{"formula": "Ga1 N1", "case": "Na on the Ga site, charge -1, spin 1/2, about Cs symmetry, nucleus: Ga with 4 N at 1.93 to 1.94 Å, 1.94 Å from the atom with the most spin, mean of 2 alike", "xc": "HSE06", "remark": "the isotropic part lacks core polarization", "A_iso(⁶⁹Ga) [MHz]": -99.2, "dipolar hyperfine coupling T(⁶⁹Ga) (A∥ = A_iso + 2T) [MHz]": 0.67}
{"formula": "Ga1 In1 O4 Zn1", "sg": "P2/m, No. 10", "case": "O self-interstitial complexed with Al on the Zn site, Ga and Zn ordered in rows, charge 0, spin 1/2, about C1 symmetry, nucleus: Ga with 5 O at 1.82 to 2.18 Å, 1.82 Å from the atom with the most spin", "xc": "r2SCAN on HSE06 geometries", "remark": "this charge is never the stable one; the isotropic part lacks core polarization; in a test radical the isotropic part was over 25% off the all-electron value", "A_iso(⁶⁹Ga) [MHz]": -69.4, "dipolar hyperfine coupling T(⁶⁹Ga) (A∥ = A_iso + 2T) [MHz]": 1.31}
{"formula": "β-Ga₂O₃", "case": "Cr on the Ga site, charge +1, spin 1, on the Ga site with 6 O at a mean 2.00 Å, about Cs symmetry, nucleus: Ga with 4 O at 1.82 to 1.89 Å, 3.32 Å from the atom with the most spin, mean of 2 alike", "xc": "HSE06", "remark": "the isotropic part lacks core polarization", "A_iso(⁶⁹Ga) [MHz]": 15.9, "dipolar hyperfine coupling T(⁶⁹Ga) (A∥ = A_iso + 2T) [MHz]": 1.25}
{"formula": "As1 Ga1", "case": "O on the As site, charge 0, spin 1/2, about C3v symmetry, nucleus: Ga with 4 As at 2.45 to 2.46 Å, 4.05 Å from the atom with the most spin, mean of 3 alike", "xc": "r2SCAN on HSE06 geometries", "remark": "this charge is never the stable one; the isotropic part lacks core polarization; in a test radical the isotropic part was over 25% off the all-electron value", "A_iso(⁶⁹Ga) [MHz]": 125, "dipolar hyperfine coupling T(⁶⁹Ga) (A∥ = A_iso + 2T) [MHz]": 5.99}